First-principles data

At the r2SCAN level, LaMg<sub>2</sub>Ag<sub>3</sub> [P4/mmm] shows a resistivity–mean free path product along the worst axis of 17.8 ×10⁻¹⁶ Ω m².

According to r2SCAN, CaAgZn<sub>5</sub> [Pnma] has an average Bader charge of Ca of 1.37 e, an average Bader charge of Ag of -0.50 e and an average Bader charge of Zn of -0.17 e.

According to r2SCAN, Ca<sub>2</sub>Ag<sub>2</sub>Zn [P4/mbm] has a L* of 89, a color coordinate a* of -1, a colour coordinate b* of 2 and a CIELAB chroma of 3.

According to r2SCAN, Sr2Ni4SbAs3 [P-4m2] has a reflectance dip wavelength of 480 nm and a R at the reflectance dip of 26 %.

At the r2SCAN+U+rVV10 level, RbMgTiBr6 [C2/c] shows a m<sub>e</sub>* (2° from a*) of 4.8 m_e and a conduction-band effective mass at 2° from the c axis of 46 m_e.

According to r2SCAN, CrNi<sub>6</sub>Zn<sub>3</sub> [P2<sub>1</sub>/m] has a 3d orbital population per Cr atom (occupied states) of 5.1, a centroid of the occupied Cr 3d PDOS (E<sub>F</sub> = 0) of -2.21 eV, a 3d orbital population per Ni atom (occupied states) of 8.9, a centroid of the occupied Ni 3d PDOS (E<sub>F</sub> = 0) of -1.90 eV, a 3d orbital population per Zn atom (occupied states) of 10 and a centroid of the occupied Zn 3d PDOS (E<sub>F</sub> = 0) of -7.46 eV.

According to r2SCAN+rVV10, TlPbNpBr<sub>6</sub> [Cc] has a hole effective mass along a of 25 m_e.

According to r2SCAN, IrGe<sub>2</sub> [I4/mcm] has a cell volume per atom of 16 Å³/atom.

According to r2SCAN, BaRh<sub>3</sub>Pb<sub>6</sub> [Cmcm] has an average Bader charge of Ba of 1.25 e, an average Bader charge of Rh of -0.55 e and an average Bader charge of Pb of 0.07 e.

At the r2SCAN level, PtCuAg [P3m1] shows a Re ε<sub>r</sub> at 633 nm wavelength of -11 and a dielectric loss factor ε″ at 633 nm wavelength of 15.

At the r2SCAN+rVV10 level, KThSb<sub>2</sub>Se<sub>6</sub> [P2<sub>1</sub>/c] shows a 3p orbital population per K atom (occupied states) of 6.0, a band center ε_3p − E<sub>VBM</sub> of occupied K states of -13.96 eV, a 6d orbital population per Th atom (occupied states) of 2.3, a 5f orbital population per Th atom (occupied states) of 0.6, a band center ε_5f − E<sub>VBM</sub> of occupied Th states of -2.06 eV and a 5s orbital population per Sb atom (occupied states) of 1.9.

At the r2SCAN level, Co<sub>2</sub>VIn [P4/mmm] shows a ratio of absorption cross-section to particle volume for a small sphere suspended in water at wavelengths of 400 to 700 nm of 7.9 μm²/μm³ and a ratio of absorption cross-section to particle volume for a small sphere suspended in water at wavelengths of 700 to 1350 nm of 2.9 μm²/μm³.

According to r2SCAN+rVV10, AuF<sub>5</sub> [C2/c] has a resistivity–mean free path product along the worst axis of 85.6 ×10⁻¹⁶ Ω m² and a spin polarisation of the current of 22 %.

According to r2SCAN, Sc<sub>4</sub>GaBiN [Cmcm] has a N(E<sub>F</sub>) of 0.55 per eV per atom.

At the r2SCAN+rVV10 level, C15H12Cl2O2 [P-1] shows a calculated bandgap energy of 3.9 eV.

At the r2SCAN level, SrCu<sub>4</sub>As<sub>3</sub> [P4/mmm] shows an average atomic basin volume of strontium from Bader analysis of 17.7 Å³, an average atomic basin volume of copper from Bader analysis of 13.8 Å³ and an average atomic basin volume of arsenic from Bader analysis of 21.8 Å³.